CuAuZr$_{2}$ [Cmmm, no. 65] by PET-OMat-S (machine-learned potential) → formation energy -0.29 eV per atom
GaPt$_{2}$TiSr [I$\bar{4}$m2, no. 119] by rSCAN → density of states N(E) averaged over approximately E$_{F}$ ± 0.2 eV 0.947 states/eV per atom
CdHe$_{2}$TiF$_{6}$ [Fm$\bar{3}$m, no. 225] by LDA → Voigt–Reuss–Hill shear modulus 26.16 GPa, Young's modulus E in the Hill approximation 71.50 GPa, elastic stiffness constant C$_{11}$ 201.3 GPa, elastic stiffness constant C$_{12}$ 33.39 GPa, elastic stiffness constant C$_{44}$ 8.68 GPa
ordered Ba$_{0.5}$Ca$_{0.5}$AuAg [P$\bar{3}$m1, no. 164], at 8 gigapascals by r2SCAN → atomic volume 22.7 Å³ per atom
Mg$_{2}$C$_{3}$ [C2/m, no. 12], ε$_{biax}$ = +1.5% in the (100) plane by HSE06 → lowest zone-centre optic mode frequency (negative when imaginary) 220.8 cm⁻¹
Al$_{2}$PbS$_{4}$ [I422, no. 97] by optB88-vdW → formation energy -1.21 eV per atom
ordered PdIn$_{0.5}$Al$_{0.5}$ [P6$_{3}$/mmc, no. 194] by HSE06 → calculated electronic band gap 0.00 eV
Al$_{2}$B$_{3}$N$_{4}$As [Imm2, no. 44] by r2SCAN → shear sound speed (polycrystalline) 6.601 km s⁻¹, θ$_{D}$^el 1039 K
YAgS2 [P2/m] by r2SCAN → formation energy -1.58 eV per atom
Ta2FeCoPd4 [Cmmm] by PBEsol → density of states N(E) averaged over approximately E$_{F}$ ± 0.2 eV 0.765 states/eV per atom, spin polarization near the Fermi level -55.48 %, Voigt–Reuss–Hill shear modulus 103.2 GPa, Young's modulus E in the Hill approximation 269.5 GPa, maximum spin magnetic moment on a single atom 2.228 μ_B, Hill-averaged Poisson ratio 0.306
PtPdMg$_{2}$Sr$_{2}$Si$_{4}$ [C222, no. 21] by r2SCAN → density of states N(E) averaged over approximately E$_{F}$ ± 0.2 eV 0.306 states/eV per atom
KInH2F4 [I422] by HSE06 (remark: without LO-TO splitting) → highest Γ-point phonon frequency 1328 cm⁻¹